Computed values

ZrPdAg (I4mm), (100) surface, 8.7 Å film by rev-vdW-DF2 -> calculated bandgap energy 0.00 eV
cubic K₂NaIrH₆ (Fm3̄m), (110) face, 11.3 Å thick layer by HISS -> calculated bandgap energy 3.77 eV
tetragonal Ti₄Rh₂Pt₂CuAg₃Al₄ (I4̄2m) by r2SCAN+SOC -> calculated bandgap energy 0.00 eV
orthorhombic Sc₃Ru₂Co (Cmmm), (010) face, 13.3 Å thick layer by PBEsol -> calculated bandgap energy 0.00 eV
tetragonal Ta₅W₄ (I4/mmm), (110) face, 6.8 Å thick layer by PBEsol -> calculated bandgap energy 0.00 eV
Pt8In (I4/mmm), (001) surface, 7.9 Å film by r²SCAN -> calculated bandgap energy 0.00 eV
Sn5Ge3O8 (Pmm2) by HSE06 -> calculated bandgap energy 0.68 eV
FeIr₂Pt, slab model of the (100) surface, thickness ~8 Å, Ru replacing the outermost Fe atoms by PBEsol+DMFT -> calculated bandgap energy 0.00 eV
rhombohedral Fe₂Co₂Ni (R3m) by HSE12s -> calculated bandgap energy 0.00 eV
cubic MnNi₂Zn (Fm3̄m), (110) face, 4.0 Å thick layer by HISS -> calculated bandgap energy 0.00 eV
monoclinic LiCrGe₂O₆ (C2/c) by BEEF-vdW -> calculated bandgap energy 1.73 eV
trigonal Ga₂BP₃ (P3m1) by HISS -> calculated bandgap energy 1.91 eV